Computed values

| Formula | Symmetry | Functional | Size of the spin moment per gadolinium atom with spin-orbit interaction included [μ_B] | net μ_spin (SOC) [μB per formula unit] |
|---|---|---|---|---|
| Na3GdI3Br3 | R3 | r2SCAN+rVV10 | 6.95 | 6.98 |